r2SCAN predicts that Pt$_2$SrGe$_2$ (space group I4/mmm) has a volume of 20.1 Å³ per atom.
r2SCAN predicts that GaNb$_2$C MAX phase has a volume of 14.4 Å³ per atom.
PBE predicts that NH4BH4 (space group F-43m) has a volume of 10.2 Å³ per atom.
r2SCAN gives Rh$_2$Co$_4$Mn$_3$Ge$_3$ (space group P$\bar{3}$m1) a volume of 12.4 Å³ per atom.